Simulation summary

Calculations on CsVSe3 (C2221, #20) with r2SCAN+rVV10 yield an ωp of 1.48 eV, an rms Fermi velocity ⟨v_F²⟩^(1/2) of 3.09 ×10⁵ m/s, a ρ0 × λ of 75.3 ×10⁻¹⁶ Ω m², a minimum plasma frequency of 0.62 eV, a largest principal plasma frequency of 2.35 eV and a best-axis ρλ of 32.3 ×10⁻¹⁶ Ω m².

With r2SCAN+U, we obtain for BiMnVO5 (P-1, #2) a magnitude of ms(Mn) with SOC of 4.16 μ_B.

Calculations on CaLaNi2Sb2 (P63/mmc) with DFT-r2SCAN yield a ratio of absorption cross-section to particle volume for a small sphere suspended in water at wavelengths of 400 to 700 nm of 20 μm²/μm³ and a ratio of absorption cross-section to particle volume for a small sphere suspended in water at wavelengths of 700 to 1350 nm of 8.2 μm²/μm³.

Calculations on LiVO(PO4)·2H2O (Cmce, #64) with DFT-HSE06 yield a calculated smallest valence-to-conduction band separation at the same k-point of 4.11 eV.

Calculations on URhGe2 (Immm, #71) with DFT-r2SCAN yield an E_f of -0.64 eV/atom.

With DFT-r2SCAN, we obtain for La2Au6Si3 (P-62m, #189) a cell volume per atom of 20.6 Å3/atom.

With DFT-r2SCAN, we obtain for rock-salt CeN a mean Bader basin volume V_Bader of Ce of 18.2 Å3 and a mean Bader basin volume V_Bader of N of 14.6 Å3.

Calculations on Tb3CuSiSe7 (P63, #173) with DFT-r2SCAN yield a Tb 5d orbital occupancy per atom of 1.8, a Cu 3d orbital occupancy per atom of 9.7, a VBM-referenced center of mass of the occupied Cu 3d partial DOS of -1.80 eV, a Si 3p orbital occupancy per atom of 2.3, a Se 4p orbital occupancy per atom of 4.6 and a VBM-referenced center of mass of the occupied Se 4p partial DOS of -2.65 eV.

With r2SCAN+rVV10, we obtain for Fr2LiEuBr6 (Fm-3m) an E_f of -1.94 eV/atom.

With DFT-r2SCAN, we obtain for Zr2Rh3Cu4 (C2/m) an imaginary dielectric function ε2 (interband only) at 0.5 eV of 59, an imaginary dielectric function ε2 (interband only) at 0.75 eV of 39, an imaginary dielectric function ε2 (interband only) at 1 eV of 38, an imaginary dielectric function ε2 (interband only) at 1.25 eV of 35, an imaginary dielectric function ε2 (interband only) at 1.5 eV of 24 and an imaginary dielectric function ε2 (interband only) at 2 eV of 22.

With DFT-r2SCAN, we obtain for LaCuGa11 (C2/m, #12) a ratio of absorption cross-section to particle volume for a small sphere suspended in water at wavelengths of 400 to 700 nm of 6.0 μm²/μm³ and a ratio of absorption cross-section to particle volume for a small sphere suspended in water at wavelengths of 700 to 1350 nm of 1.6 μm²/μm³.

Calculations on C14H14N2O6Sn (C2/c, #15) with r2SCAN+rVV10 shifted to the HSE06 gap yield an energy at which direct absorption first reaches 1 per micrometre of 4.24 eV, a calculated E_onset − Eg of 0.03 eV, an energy at which direct absorption first reaches 10 per micrometre of 4.27 eV, an α_dir(589 nm) of 0.00 per μm and a theoretical maximum power conversion efficiency of a 0.5 μm thick solar cell from direct absorption of 0.0 %.

Calculations on BaCo(SeO3)2 (C2/c) with r2SCAN+U yield an E_f of -1.60 eV/atom.

Calculations on La3NiAlS7 (P63) with DFT-r2SCAN yield a bulk-to-shear modulus ratio of 2.09, a longitudinal acoustic velocity of 4.66 km s⁻¹, a transverse speed of sound of 2.52 km s⁻¹, an average elastic wave velocity vm of 2.81 km s⁻¹, a θD of 296 K and a theoretical minimum κL of 0.67 W/(m·K).

With DFT-r2SCAN, we obtain for Lu2Au (Pnma, #62) a spectral reflectance R(λ) at 450 nm of 47 %, a spectral reflectance R(λ) at 550 nm of 52 %, a spectral reflectance R(λ) at 633 nm of 53 % and a spectral reflectance R(λ) at 650 nm of 53 %.

With DFT-r2SCAN, we obtain for ScZr2Se (Cmcm, #63) a mean atoms-in-molecules (AIM) charge on Sc of 1.28 e, a mean atoms-in-molecules (AIM) charge on Zr of 0.15 e and a mean atoms-in-molecules (AIM) charge on Se of -1.59 e.

With DFT-r2SCAN, we obtain for Pt3Zn (I4/mmm, #139) a calculated SOC-corrected band gap of 0.00 eV.

With DFT-r2SCAN, we obtain for Ca2Ru3B5 (C2) a mean Bader basin volume V_Bader of Ca of 13.7 Å3, a mean Bader basin volume V_Bader of Ru of 19.1 Å3 and a mean Bader basin volume V_Bader of B of 10.6 Å3.

Calculations on Mg2Ag7Zn2 (Imm2) with DFT-r2SCAN yield an imaginary dielectric function ε2 (interband only) at 3 eV of 5.1 and an imaginary dielectric function ε2 (interband only) at 5 eV of 3.3.

Calculations on Ca6Si3O11(OH)2 (P-1) with r2SCAN shifted to the HSE06 gap yield an energy at which direct absorption first reaches 1 per micrometre of 6.69 eV, a calculated E_onset − Eg of 0.35 eV, an energy at which direct absorption first reaches 10 per micrometre of 7.53 eV, an α_dir(589 nm) of 0.00 per μm and a theoretical maximum power conversion efficiency of a 0.5 μm thick solar cell from direct absorption of 0.0 %.

With DFT-r2SCAN, we obtain for Sr2Pd3Cu (P63/mmc, #194) a spectral reflectance R(λ) at 450 nm of 49 %, a spectral reflectance R(λ) at 550 nm of 52 %, a spectral reflectance R(λ) at 633 nm of 54 % and a spectral reflectance R(λ) at 650 nm of 55 %.

Calculations on Hf4GaBi (I422, #97) with DFT-r2SCAN yield a zz component of the Hf electric-field-gradient tensor in its principal axis system of 9.83 ×10²¹ V/m², an electric field gradient asymmetry η at the hafnium nucleus of 0.40, a size of the Hf NMR quadrupolar coupling CQ of 801 MHz, a highest pure quadrupole resonance frequency of hafnium of 169 MHz, a zz component of the Ga electric-field-gradient tensor in its principal axis system of 11.4 ×10²¹ V/m² and an electric field gradient asymmetry η at the gallium nucleus of 0.00.

With DFT-r2SCAN, we obtain for ScMn2BC (Cmcm, #63) a Mn–C nearest-neighbor distance of 1.82 angstrom, a Mn–B nearest-neighbor distance of 2.14 angstrom and a Sc–C nearest-neighbor distance of 2.36 angstrom.

Calculations on Li6OCl4 (R-3c, #167) with DFT-r2SCAN yield a splitting of the top two valence bands of 0.45 eV.